First-principles data

orthorhombic KMn2CrO6 [Cmcm], transition: Curie
functional: r2SCAN+U fit to orders
θCW (fit to energies of magnetic configurations): 92 K
spin-wave bandwidth from exchange constants fitted to magnetic orderings: 33 meV